Calculated properties

LiBa4MnWTeO12 (R3m, #160) by r2SCAN+U -> formation energy -2.6 eV atom⁻¹
Hf3Zn2 (I4/mmm, #139) by r2SCAN -> formation energy -0.2 eV atom⁻¹
Mg4(BH4)(BO3)2F (C2, #5) by r2SCAN+rVV10 -> mass density 1.70 g/cm3, energy above the convex hull of competing phases 75 meV/atom, E_coh 5.09 eV atom⁻¹
Cs4SnTe4 (I-42m, #121) by HSE06 -> calculated band gap 2.6 eV
V4ZnSi3 (R3, #146) by r2SCAN -> formation energy -0.3 eV atom⁻¹
Ba2V2Se5 (P-1, #2) by r2SCAN -> mass density 5.09 g/cm3, energy above the convex hull of competing phases 62 meV/atom, E_coh 4.45 eV atom⁻¹, DOS at E_F 0.16 per eV per atom
Ga4AlAs5 (I-4), light: sun, lifetime: 1, gap: HSE06, bands: semilocal by a photovoltaic cell's simulation (drift-diffusion, with HSE06's gap and AMSET on r2SCAN's bands) -> η_cell under solar irradiation 19.5 %, V_oc under sunlight 0.94 V, short-circuit current per unit incident power under solar illumination 254 mA/W, FF under sunlight 81 %
BaFeTe3 (P4_2/m, #84) by r2SCAN -> atomic volume 34 Å^3/atom
Sc2RhO5 (Cc, #9) by r2SCAN (remark: the magnetic order is undecided) -> net magnetic moment μ 0.1 μB/atom
Li2O (P-62m), (10-11) surface by r2SCAN -> surface energy γ 0.8 J m⁻²
Ti4Te5 (C2/c, #15) by r2SCAN+rVV10 -> calculated band gap 0.0 eV
Y2Zn2TaN5 (P1, #1) by r2SCAN -> mass density 6.94 g/cm3, energy above the convex hull of competing phases 39 meV/atom, E_coh 5.47 eV atom⁻¹